crystal & symmetry & case & theory & result \\
\hline
NiPdSi$_{2}$ & Pmc2$_{1}$ & biaxial ε$_{∥}$ = +1%, (100) plane & MACE-MPA-0 (machine-learned potential) & energy relative to the unstrained cell 1.333 meV/atom; mean in-plane stress, positive in tension 1.604 GPa \\
Al$_{2}$LuLaO$_{6}$ & I$\bar{4}$2m & under uniaxial strain of +1% in the [110] direction & MACE-MPA-0 (machine-learned potential) & energy relative to the unstrained cell 0.763 meV/atom; uniaxial stress, positive in tension 2.278 GPa \\